Q: What does r²SCAN, for the best-conducting or the mean polarisation give for PdPt₂Si (No. 63)?
A: The lowest plasmon excitation energy (polarization-averaged or polarized along the best-conducting direction) is 19.22 eV.

Q: What does r²SCAN, for the best-conducting or the mean polarisation give for CTh₃Tl (No. 221)?
A: The lowest plasmon excitation energy (polarization-averaged or polarized along the best-conducting direction) is 13.44 eV.

Task: estimate the PBEsol, for the best-conducting or the mean polarisation result for AcB₆ (No. 221) (wavelength: 555, thickness: 10).
Answer: lowest plasmon excitation energy (polarization-averaged or polarized along the best-conducting direction) 1.87 eV

Task: estimate the r²SCAN+rVV10, for the best-conducting or the mean polarisation result for Hg₉O₂ (No. 12) (remark: above a zero of ε1 at 5.86 eV that is too damped to count).
Answer: lowest plasmon excitation energy (polarization-averaged or polarized along the best-conducting direction) 7.01 eV

Q: What does r²SCAN, for the best-conducting or the mean polarisation give for Ge₄Li₄Y₃ (No. 71)?
A: The lowest plasmon excitation energy (polarization-averaged or polarized along the best-conducting direction) is 14.76 eV.

Task: estimate the r²SCAN, for the best-conducting or the mean polarisation result for Al₂CaCu₂ (No. 139).
Answer: lowest plasmon excitation energy (polarization-averaged or polarized along the best-conducting direction) 13.13 eV

Q: What does r²SCAN, for the best-conducting or the mean polarisation give for Ga₂Li₂Zn (No. 166)?
A: The lowest plasmon excitation energy (polarization-averaged or polarized along the best-conducting direction) is 13.16 eV.

Q: What does r²SCAN, for the best-conducting or the mean polarisation give for As₂Cu₂Sr (No. 139)?
A: The lowest plasmon excitation energy (polarization-averaged or polarized along the best-conducting direction) is 2.94 eV.